{"compound": "ScTeCl", "system": "two-dimensional structure, ΔL/L0 = +3.6% along the in-plane direction orthogonal to a shortest lattice vector, other dimensions clamped", "method": "LDA", "ionization energy [eV]": 7.07}
{"compound": "Ge2PtS3Se3", "system": "sheet", "method": "PBE", "remark": "doubtful", "ionization energy [eV]": 5.52}